[r2SCAN+rVV10 with HSE06 band edges] Cu(111) on Nb2O5(110) (B-type pentoxide type): E_c − E_F at the interface = 1.09 eV
[r2SCAN+rVV10 with HSE06 band edges] cubic Mo3Al2C(100) contact to 4H SiC(10-10) (remark: this method failed a lab check: a barrier's change between two metals on one substrate): E_c − E_F at the interface = 1.66 eV, E_F − E_v at the interface = 1.48 eV
[r2SCAN+rVV10 with HSE06 band edges] hexagonal Re(10-10) contact to orthorhombic GeS(100) (remark: this method failed a lab check: a barrier's change between two metals on one substrate): E_c − E_F at the interface = 0.57 eV, E_F − E_v at the interface = 1.12 eV
[r2SCAN+rVV10 with HSE06 band edges] 1L SnO in contact with W(100) (remark: the sheet didn't stay whole; this method failed a lab check: a barrier's change between two contacts, against spectra): E_c − E_F at the interface = 1.989 eV, E_F − E_v at the interface = 2.00 eV
[r2SCAN with HSE06 band edges] β-Ga2O3(100) covered by WIr (remark: this method failed its lab check): E_c − E_F at the interface = 0.39 eV, E_F − E_v at the interface = 3.80 eV
[r2SCAN with HSE06 band edges] GaP(110) covered by LuB2 (remark: this method failed its lab check): E_c − E_F at the interface = 1.14 eV, E_F − E_v at the interface = 1.10 eV
[r2SCAN+rVV10 with HSE06 band edges] TaN(10-10) (P-6m2) contact to rhombohedral LiNbO3(11-20) (remark: this method failed a lab check: a barrier's change between two metals on one substrate): E_c − E_F at the interface = 1.46 eV, E_F − E_v at the interface = 3.57 eV
[r2SCAN+rVV10 with HSE06 band edges] NiAl(110) on ScN(001) (rock salt type): E_c − E_F at the interface = -0.15 eV